adsorbed CHF₃ on Si(111):H with every surface Si site bearing one H (intact molecule, surface coverage 0.87 nm^-2) was studied in r²SCAN+rVV10, where its min. nonbonded d(C···H), C in adsorbate, H in surface equals 2.90 angstrom, its maximum change in C–F bond length upon adsorption equals 0.003 angstrom and its maximum change in C–H bond length upon adsorption equals 0.001 angstrom.